4H-carborundum (space group P6<sub>3</sub>mc, #186), Ga–Be defect pair (GaSi–BeSi), 4H polytype, charge 0, spin 1/2, on the hexagonal site of Si and the hexagonal site of Si, about C1 symmetry, nucleus: C with 3 Si at 1.85 to 1.87 Å and 1 Be at 1.89 Å, with the most spin
functional: PBEsol on HSE06 geometries
remark: not fully relaxed; probably depends on the cell's size
A<sub>iso</sub>(¹³C): 8.23 MHz
dipolar ¹³C hyperfine coupling constant T (A∥ = a<sub>iso</sub> + 2T): 9.81 MHz
Voronoi atomic spin population ρ: 0.098 electrons